ordered ZnSe0.25S0.75 [P-43m, #215], Ta on the Zn site, ordered alloy by r2SCAN with HSE06 band edges (remark: spin-orbit coupling matters here, and is left out; less sure for a partly filled d or f shell; the host's gap may be too narrow) → transition level above valence band (+2/+1) 1.16 eV, transition level below conduction band (+2/+1) 1.87 eV
rhombohedral FOY [R-3m, #166], Pd interstitial defect by r2SCAN with HSE06 band edges (remark: a lower state may be missing; less sure for a partly filled d or f shell; the host's gap may be too narrow) → transition level above valence band (+2/+1) 2.15 eV, transition level below conduction band (+2/+1) 4.49 eV, transition level above valence band (+1/0) 3.28 eV, transition level below conduction band (+1/0) 3.36 eV, transition level above valence band (0/-2) 5.64 eV, transition level below conduction band (0/-2) 1.00 eV